DFT results

## In2Ti2O7 [Fd-3m], (211) surface
r2SCAN meta-GGA results
surface energy: 0.8 J m-2

## orthorhombic Fe$_{14}$CoSi (iron cobalt silicide) [Cmmm, #65]
r2SCAN meta-GGA results
net spin moment: 2.4 μB per atom